Calculated properties

r2SCAN+rVV10 run on Sn₂AsPS₆ (R3, rhombohedral) (remark: doubtful: the cell and its end members may not have kept one structure) finished: energy of mixing from SnPS3 and SnAsS3 in the R-3 structure = 0.676 meV/atom